r²SCAN+rVV10 predicts that the (010) C32H28CaO14PbS4 surface in No. 12 (top layer 2 O (out of C2O2), then S (out of C2S), 2 H, 2 C (out of C2S), 2 C, 2 H, 2 C (out of C2O2) and 2 C) has an outer atoms move out from slab middle (O) of -0.02 Å.
r2SCAN predicts that the (100) K2InCl5·H2O surface in No. 62 (top layer Cl, then O) has an outer atoms move out from slab middle (Cl) of -0.15 Å.
r²SCAN+rVV10 gives the (001) β′-arsenic telluride surface in No. 11 (top layer 8 Te, then As) an outer atoms move out from slab middle (Te) of 0.02 Å.
r2SCAN gives the (110) chalcopyrite cadmium germanium phosphide surface in No. 122 (top layer P, then CdGe) an outer atoms move out from slab middle (P) of 0.33 Å.
r2SCAN predicts that the (010) facet of barium hexahydroxocuprate(II) (Ba2Cu(OH)6) in No. 14 (top layer H, then a half-occupied layer of O4H2 and BaH) has an outer atoms move out from slab middle (H) of -0.33 Å.
r2SCAN gives the (100) facet of tantalum ruthenium arsenide (TaRuAs) in No. 216 (top layer a half-occupied layer of Ru, then TaAs) an outer atoms move out from slab middle (Ru) of -0.29 Å.
r²SCAN+rVV10 gives the (10-10) facet of Th-Bi compound Th5Bi3 in No. 193 (top layer Bi, then Th) an outer atoms move out from slab middle (Bi) of 0.12 Å.
r2SCAN gives the (21-31) AsTe3V3 surface in No. 176 (top layer V, then Te) an outer atoms move out from slab middle (V) of -1.88 Å.
r²SCAN+rVV10 gives the (010) facet of palladium selenide (Pd2Se3) in No. 63 (top layer 2 Se, then Se) an outer atoms move out from slab middle (Se) of 0.01 Å.
r²SCAN+rVV10 predicts that the (130) facet of barium lanthanum silver sulfide (BaLaAgS3) in No. 63 (top layer Ag, then BaS) has an outer atoms move out from slab middle (Ag) of -0.33 Å.
r2SCAN predicts that the (101) facet of Y-Ru-In compound Y2Ru2In in No. 71 (top layer a half-occupied layer of In, then Y) has an outer atoms move out from slab middle (In) of -0.14 Å.
r2SCAN gives the (010) double perovskite O6SbSr2Tm surface (top layer O, then O and SrO) an outer atoms move out from slab middle (O) of -0.35 Å.